Computed values

According to r2SCAN, a near-interface O_i at the GaN(0001)/Al$_2$O$_3$ interface (0.0 Å into the GaN from interface 2, the N face, (000-1), of GaN against Al2O3, bonded to 3 Ga at charge +2, bonded to 3 Al at charge -2) (remark: one site in one model; a metastable level in HSE06; not converged with the cell's size; its depth differs with its charge; the same calculation in HSE06 missed its lab check) has a thermodynamic charge transition level ε(-1/-2) referenced to the GaN valence band maximum of 0.38 eV.